DFT results

At the DFT (r2SCAN) level, iodine interstitial migration in CuAl₂ (I4/mcm) (on the way I takes a site of Al and pushes that atom out, at the highest saddle for diffusion along [001], I next to 7 Al and 4 Cu, host Al displaced off the lattice sites) shows a lowest of the three local vibrational mode energies of I (host atoms fixed) of 13 meV, a second-lowest of the three local vibrational mode energies of I (host atoms fixed) of 16 meV and a highest of the three localised-mode energies of iodine (frozen host) of 16 meV. At the DFT (r2SCAN) level, iodine interstitial migration in Cu (Fm3̄m) (at rest I takes a site of Cu and pushes that atom out, at the highest saddle for diffusion in three dimensions, I next to 8 Cu, host Cu displaced off the lattice sites) shows a vibrational quantum of I for the lower of two modes orthogonal to the reaction coordinate (rigid host) of 21 meV and a higher vibrational energy ħω of I perpendicular to the migration path (host atoms fixed) of 21 meV. According to DFT (r2SCAN), the bound I–vacancy pair, with the vacancy on the N site, in TiN (Fm3̄m) (I coordination: 6 Ti + 12 N) has a lowest of the three local vibrational mode energies of I (host atoms fixed) of 30 meV, a second-lowest of the three local vibrational mode energies of I (host atoms fixed) of 30 meV and a highest of the three localised-mode energies of iodine (frozen host) of 30 meV.